DFT results

We ran PBE0-D3(BJ) on gaseous Ge(SiMe3)4 and found that its d_Ge-Si (central atom-ligand bond) is 2.376 Å, its intrinsic atomic orbital charge on the central Ge is -0.36 e and its atoms-in-molecules (AIM) charge of the central Ge atom is -0.77 e.